{"compound": "pristine TiN(100) after an uptake of 1.4 H atoms nm⁻²", "system": "recoil ejection of TiH from the surface, TiH launched as a whole with 8.95 eV along the outward normal, its Ti having 5 bonds to surface N and lying 1.75 Å below the outermost atom, 0.71 nm² surface cell, T = 0 K, single trajectory", "method": "r2SCAN molecular dynamics", "largest displacement in the slab (as the TiH comes clear) [Å]": 0.15}